Simulation summary

InGaSe3 [Cmc21] by r2SCAN+rVV10 and r2SCAN → centre of the most intense infrared absorption band 173 cm⁻¹, integrated intensity of the strongest infrared absorption band 227 km/mol, total infrared intensity 1094 km/mol, wavenumber of the highest-lying longitudinal polar phonon 293 cm⁻¹